Simulation summary

## gaseous tetrakis(dimethylamido)molybdenum (Mo(NMe2)4), C atom (bonded to 3 H and N; one of 8 alike), free gas-phase molecule
r2SCAN+rVV10 results
shortest bond length C-H: 1.09 Å
longest bond length C-H: 1.10 Å
bond length C-N: 1.45 Å